r²SCAN on HSE06 geometries gives the vacancy neighboring a substitutional In atom (v<sub>Si</sub>–In<sub>Si</sub>) in Si (charge -2, spin 1/2, about C2h symmetry, nucleus: In with 6 Si at 2.81 to 2.83 Å, part of the defect, 2.83 Å from the atom with the most spin) a Voronoi spin population of the atom of -0.007 electrons.